Calculated properties

(110) AlRh2Sc3 surface (space group #123), 6.8 Å thin film by hybrid DFT (HSE06) (remark: doubtful: it includes the strain energy of another functional's geometry) => surface energy 1.6 J/m²
Ga2AlZn3Ir6 (space group #65) by DFT (r2SCAN) => density of states within about 0.4 eV of the Fermi level 0.245 states/eV per atom, shear modulus (Hill average) 112.4 GPa, Young's modulus (Hill average) 291.9 GPa, energy of mixing from Ir2ZnAl and Ir2ZnGa in the P4/mmm structure 0.538 meV/atom, Poisson's ratio (Hill average) 0.298, longitudinal speed of sound in a polycrystal 5.031 km/s
Mo4W3Ta2 (space group #164) by SG4 (remark: doubtful: it includes the strain energy of another functional's geometry) => formation energy -0.1 eV per atom
Al3Ga4N7 (space group #8), B substitutional on Ga (site 4 of 4), site fraction 1/8 by MACE-MPA-0 (machine-learned potential) => substitution energy 0.4 eV
Pa3P4 (space group #220), neutral vacant Pa site, supercell size: 28 atoms by revTPSS => density of states within about 0.4 eV of the Fermi level 1.119 states/eV per atom
Ni3Sr2 (space group #164) by MACE-MPA-0 (machine-learned potential) => shear modulus (Hill average) 22.08 GPa, Young's modulus (Hill average) 58.10 GPa, elastic constant C11 128.3 GPa, elastic constant C12 45.82 GPa, elastic constant C13 15.52 GPa, elastic constant C33 83.15 GPa
In4S3Se3 (space group #8), P substitutional on Se (site 2 of 3), site fraction 1/9 by DFT (LDA) => net spin moment of the cell 0.966 μB, largest spin moment on one atom 0.610 μB
(100) Zn2Cd3Se2Te3 surface (space group #44), 8.7 Å thin film by SCAN+rVV10 => electron affinity 3.9 eV
ZnCd4Te5 (space group #82), neutral vacant Te site (next to 4 Cd), supercell size: 30 atoms by DD-PBE0+SOC => calculated widest gap near the Fermi level 1.583 eV, calculated gap between filled and empty levels 1.583 eV; vs expt.: Cd0.8Zn0.2Te (alloy, F-43m): optical gap 1.57 eV (300 K, transmission cut-on energy, optical transmission)
SrBaSiO4 (space group #11), neutral vacant O site (site 1 of 3), 28-atom supercell, referenced to the pure elements by r2SCAN+D4 => formation energy 6.2 eV
ZrY2CaAs4 (space group #10), La substitutional on Ca, site fraction 1/4 by DFT (r2SCAN) => lattice constant a 7.028 Å, lattice constant b 4.067 Å, lattice constant c 7.097 Å, mean distance from the doped site to its 6 nearest neighbours 2.943 Å, change in volume per atom 1.024 %
(001) Ru6Ti5Sb surface (space group #71), 6.5 Å thin film by DFT-PBEsol => surface energy 3.0 J/m²
(101) Co3Si surface (space group #140), 8.0 Å thin film by HSEsol (remark: doubtful) => work function 5.0 eV
ReMoS4 (space group #7) by TM => density of states within about 0.4 eV of the Fermi level 0.484 states/eV per atom
MoAl4 (space group Cm), Bi substituting for Al (site 1 of 7), 4.17% Bi by DFT (r2SCAN) => density of states within about 0.4 eV of the Fermi level 0.194 states/eV per atom
ScAl5N6 (space group P-4m2), neutral H interstitial, 48-atom cell by vdW-DF-C09 => calculated widest gap near the Fermi level 2.277 eV, calculated gap between filled and empty levels 0.000 eV